DFT results

The reaction HF(g) → HF(surface, split or whole) on initially bare a-Al2O3 with 2.7 HF adsorbed per nm² (lateral cell area of 1.11 nm²) was studied in HSE06//r2SCAN+rVV10 (remark: not checked against measurements; a rebuilt layer, which a real surface needn't reach; one patch of a glass that a learned potential made), where its mean energy of reaction for building up this coverage from zero equals -2.17 eV and its mean reaction energy between 0.9 nm⁻² and this coverage equals -1.98 eV.
The reaction 1/2 F2(g) → F(surface) on W(110) slab, initially bare, with F surface coverage of 14.2 atoms per square nanometre (lateral cell area of 0.85 nm²) was studied in RPBE//r2SCAN+rVV10 (remark: r2SCAN+rVV10 missed its lab check), where its mean energy of reaction for building up this coverage from zero equals -3.42 eV and its mean reaction energy between 10.6 nm⁻² and this coverage equals -3.09 eV.
Within rev-vdW-DF2//r2SCAN+rVV10, the reaction N(surface) + 3/2 F2(g) → 3 F(surface) + 1/2 N2(g) on initially bare (100) surface of TiN after replacing 1.4 N per nm² with 3 F each (lateral cell area of 0.71 nm²) (remark: not checked against measurements) is found to have a mean energy of reaction for building up this coverage from zero of -10.35 eV.
Within rev-vdW-DF2//r2SCAN+rVV10, the reaction OH(surface) + HF(g) → F(surface) + H2O(g) on hydroxyl-covered β-Ga2O3(010) (5.8 bridging and 5.8 terminal OH/nm²) after OH-to-F ligand exchange at 5.8 sites/nm² (lateral cell area of 1.37 nm²) (remark: not checked against measurements) is found to have a mean energy of reaction for building up this coverage from zero of -0.26 eV and a mean reaction energy between 2.9 nm⁻² and this coverage of -0.15 eV.
Within RPBE//r2SCAN+rVV10, the reaction Br(g) → Br(surface) on initially bare Cu(111), after adsorbing 4.6 Br per nm² (0.66 nm² cell) (remark: r2SCAN+rVV10 missed its lab check) is found to have a mean energy of reaction for building up this coverage from zero of -2.46 eV.
Within HSE06//r2SCAN+rVV10, the reaction HCl(g) → HCl(surface, split or whole) on restructured, hydroxylated h-La2O3(0001) surface bearing OH, after uptake of 5.0 HCl molecules per nm² (lateral cell area of 1.20 nm²) (remark: not checked against measurements; a rebuilt layer, which a real surface needn't reach) is found to have a mean energy of reaction for building up this coverage from zero of -1.75 eV and a mean reaction energy between 3.3 nm⁻² and this coverage of -1.35 eV.
The reaction 1/2 F2(g) → F(surface) on initially bare Al(110), after adsorbing 8.9 F per nm² (0.90 nm² cell) was studied in r2SCAN+rVV10 (remark: this method missed its lab check; a rebuilt layer, which a real surface needn't reach), where its mean energy of reaction for building up this coverage from zero equals -4.78 eV and its mean reaction energy between 6.7 nm⁻² and this coverage equals -4.71 eV.
The reaction OH(surface) + HF(g) → F(surface) + H2O(g) on α-cristobalite SiO2(101) hydroxylated with 4.9 single silanols per nm², with F in place of 3.7 OH per nm² (lateral cell area of 1.63 nm²) was studied in RPBE//r2SCAN+rVV10 (remark: not checked against measurements), where its mean energy of reaction for building up this coverage from zero equals -0.41 eV and its mean reaction energy between 2.5 nm⁻² and this coverage equals -0.39 eV.
Within rev-vdW-DF2//r2SCAN+rVV10, the reaction S(surface) + O2(g) → 2 O(surface) + 1/2 S2(g) on structure obtained from a monolayer of MoS2 by exchanging 0.7 S/nm² for 2 O apiece (lateral cell area of 1.40 nm²) (remark: not checked against measurements) is found to have a mean energy of reaction for building up this coverage from zero of -1.10 eV.
The reaction O(surface) + F2(g) → 2 F(surface) + 1/2 O2(g) on initially bare m-HfO2(-111) after substitution of 3.1 O/nm² by 2 F per O removed (lateral cell area of 1.31 nm²) was studied in rev-vdW-DF2//r2SCAN+rVV10 (remark: not checked against measurements), where its mean energy of reaction for building up this coverage from zero equals -5.08 eV.
Within RPBE//r2SCAN+rVV10, the reaction N(surface) + 3 HF(g) → 3 F(surface) + NH3(g) on initially bare (10-10) surface of AlN after replacing 3.2 N per nm² with 3 F each (lateral cell area of 0.93 nm²) (remark: not checked against measurements) is found to have a mean energy of reaction for building up this coverage from zero of -5.37 eV and a mean reaction energy between 2.2 nm⁻² and this coverage of -4.46 eV.
Within r2SCAN+rVV10, the reaction OH(surface) + 1/2 F2(g) → F(surface) + 1/2 O2(g) + 1/2 H2(g) on rearranged form of amorphous InGaZnO4 with OH, after replacing 6.9 OH per nm² by F (1.16 nm² cell) (remark: not checked against measurements; one patch of a glass that a learned potential made) is found to have a mean energy of reaction for building up this coverage from zero of -0.47 eV.